First-principles data

The reaction Hf(MeCp)2Me2 → C14H19Hf* + H* (by C-H scission; Hf(MeCp)2Me2 = dimethylbis(methylcyclopentadienyl)hafnium) at a full inhibitor layer of butanethiol (bound by BuSH → C4H9S* + ½ H2; 5.7 per nm²), less one molecule per cell, on bare Ru(0001) (1.57 nm² cell, gas at 10 Pa) was studied in transition-state theory on rev-vdW-DF2//r²SCAN+rVV10 (remark: not checked against measurements; with estimated vibrations), where its Arrhenius activation energy of the reaction from the adsorbed state (250 °C) equals 1.85 eV, its log10 of the rate constant of the reaction from the adsorbed state in s⁻¹ (250 °C) equals -6.5, its log10 of the reverse rate constant in s⁻¹ (250 °C) equals 5.9 and its log10 of the reaction probability per collision (250 °C) equals -19.9.
Within transition-state theory on HSE06-D3(BJ)//r²SCAN+rVV10, the reaction O-H* + Ru(acac)3 → O-Ru(acac)2* + Hacac (Ru(acac)3 = tris(acetylacetonato)ruthenium) at a full inhibitor layer of acetic acid (bound by AcOH + OH* → C2H3O2* + H2O; 0.7 per nm²) on methylated a-SiO2 representing SiOCH, with surface densities of 2.8 nm⁻² for Si-CH3 and 1.4 nm⁻² for OH (in-plane cell area 1.45 nm², pressure of the gas 10 Pa) (remark: not checked against measurements; one patch of a glass that a learned potential made; the slab may have a lower form; with estimated vibrations) is found to have a log10 of the rate constant of desorption of the gaseous product in s⁻¹ (250 °C) of 8.0.